Computed values

SrIBr2 [C2/m, #12] by r2SCAN with spin–orbit coupling → valence spin splitting 0.00 meV, valence spin splitting coefficient α 0.00 eV Å, conduction spin splitting 0.00 meV, conduction spin splitting coefficient α 0.00 eV Å
TlAgTeBr6 [P312, #149] by r2SCAN with spin–orbit coupling → valence spin splitting 55 meV, conduction spin splitting 61 meV, conduction spin splitting coefficient α 0.41 eV Å
C22H28N4O6 [P-1, #2] by r2SCAN with spin–orbit coupling → valence spin splitting 0.00 meV, valence spin splitting coefficient α 0.00 eV Å, conduction spin splitting 0.00 meV, conduction spin splitting coefficient α 0.00 eV Å
RbIn5S8 [C2/m, #12] by r2SCAN with spin–orbit coupling → valence spin splitting 0.00 meV, valence spin splitting coefficient α 0.00 eV Å, conduction spin splitting 0.00 meV, conduction spin splitting coefficient α 0.00 eV Å